Calculated properties

B₄P₃N in Imm2 by rVV10 -> hole eff. mass (directional harmonic avg.) 0.341 m0, max. Γ phonon freq. (computed cell) 1127 cm⁻¹
ordered Rb₀.₅Li₀.₅O in P6₃/mmc by PBEsol -> hole eff. mass (directional harmonic avg.) 1.537 m0
InCsBr₃ in Imm2 by r2SCAN (remark: doubtful) -> hole eff. mass (directional harmonic avg.) 1.776 m0
Sc₄ZnP₄S in R3m by optB86b-vdW -> hole eff. mass (directional harmonic avg.) 2.450 m0
Mg₂CdS₂Se in Cmc2₁ by r2SCAN -> hole eff. mass (directional harmonic avg.) 0.694 m0
Nb₃Li₂NaO₆ in Cm by LMBJ -> hole eff. mass (directional harmonic avg.) 0.944 m0
TlPS2TeSe in P1 by SCAN -> hole eff. mass (directional harmonic avg.) 0.603 m0
PbZnSeTe in Cc by PBEsol -> hole eff. mass (directional harmonic avg.) 0.387 m0, G_VRH 13.24 GPa, Hill-averaged Young's modulus 35.14 GPa, Poisson's ratio (Voigt–Reuss–Hill average) 0.328, isotropic aggregate V_P 2.713 km/s